| Formula | Symmetry | System | Method | Remark | Result |
|---|---|---|---|---|---|
| Nb3ZrC2N2 | #123 | - | SG4 | - | DOS within ~0.2 eV of EF 0.407 states/eV per atom |
| Cu2Sb2Se5 | #12 | - | HSE06+D3(BJ) | - | DOS within ~0.2 eV of EF 0.444 states/eV per atom |
| CoTi5 | #194 | (10-10) surface, 9.4 Å slab | HSE | - | DOS within ~0.2 eV of EF 0.732 states/eV per atom |
| Pd7ScAs2 | #139 | - | HISS | - | DOS within ~0.2 eV of EF 0.319 states/eV per atom |
| HfTaNb2S8 | C2/m | sheet, 1 layer | rVV10 | - | DOS within ~0.2 eV of EF 0.394 states/eV per atom |
| PdSn4 | P4/nbm | - | r²SCAN | - | DOS within ~0.2 eV of EF 0.440 states/eV per atom |
| SnPtMg2 | #194 | (0001) surface, 12.6 Å slab | mTASK | doubtful | DOS within ~0.2 eV of EF 0.240 states/eV per atom |
| Ru3NbGe2 | #123 | (101) surface, 11.4 Å slab | vdW-DF-cx | - | DOS within ~0.2 eV of EF 0.607 states/eV per atom |
| PdCo | #166 | (0001) surface, 8.4 Å slab | HSE | doubtful: the cells may be in different spin or electronic states, so their differences needn't come from the stated change | DOS within ~0.2 eV of EF 0.240 states/eV per atom; spin polarisation in the vicinity of the Fermi level -10.90 %; largest local magnetic moment (spin contribution) 2.276 μ_B |
| Ru6Hf2C | #225 | (111) surface, 18.3 Å slab | HSE | - | DOS within ~0.2 eV of EF 0.656 states/eV per atom |
| Co3Ru2 | - | (100) slab, parent-cubic {211} orientation, thickness of about 11 Å, with replacement of the outermost ruthenium by iron | GGA-PBEsol | doubtful | DOS within ~0.2 eV of EF 1.307 states/eV per atom; spin polarisation in the vicinity of the Fermi level -16.00 %; largest local magnetic moment (spin contribution) 2.876 μ_B |
| PtB | #164 | - | GGA-PBEsol | - | DOS within ~0.2 eV of EF 0.090 states/eV per atom |
| Mo4WNb | #35 | (010) surface, 8.9 Å slab | r2SCAN+SOC | - | DOS within ~0.2 eV of EF 0.780 states/eV per atom |
| UHg2 | P6/mmm | (11-20) surface, 10.1 Å film | HSEsol | - | DOS within ~0.2 eV of EF 0.559 states/eV per atom; spin polarisation in the vicinity of the Fermi level -21.32 %; largest local magnetic moment (spin contribution) 2.745 μ_B |
| In5As2Sb3 | #166 | (11-20) surface, 4.1 Å slab | GGA-PBEsol | - | DOS within ~0.2 eV of EF 0.301 states/eV per atom |
| NiPt3Co4 | #71 | - | HSE | - | DOS within ~0.2 eV of EF 0.366 states/eV per atom; spin polarisation in the vicinity of the Fermi level -41.36 %; largest local magnetic moment (spin contribution) 2.301 μ_B |
| Ir2Si | #62 | (001) surface, 15.3 Å slab | HSE | - | DOS within ~0.2 eV of EF 0.386 states/eV per atom |
| Hf4RuRh3 | I4/mmm | (100) surface, 4.5 Å film | r²SCAN | - | DOS within ~0.2 eV of EF 0.644 states/eV per atom |
| Zn4Au2Mg3 | #12 | (010) surface, 4.3 Å slab | N12 | - | DOS within ~0.2 eV of EF 0.472 states/eV per atom |
| Nb | Cccm | (001) surface, 14.4 Å film | r²SCAN | - | DOS within ~0.2 eV of EF 1.097 states/eV per atom |
| PdRu2Hf3 | - | (101) slab, parent-cubic {310} orientation, thickness of about 12 Å, with replacement of the outermost ruthenium by iron | HSE12s | - | DOS within ~0.2 eV of EF 0.469 states/eV per atom; spin polarisation in the vicinity of the Fermi level -4.20 %; largest local magnetic moment (spin contribution) 2.920 μ_B |
| GaNiYb | #62 | (001) surface, 14.7 Å slab | GGA-PBEsol | - | DOS within ~0.2 eV of EF 1.546 states/eV per atom |
| CuPtZr4 | - | (100) slab, thickness ≈ 10 Å, Nb substituted for the outermost Zr | r²SCAN | - | DOS within ~0.2 eV of EF 0.962 states/eV per atom |
| Zn2Rh3Sb | #164 | (11-20) surface, 6.5 Å slab | r2SCAN+SOC | - | DOS within ~0.2 eV of EF 0.549 states/eV per atom |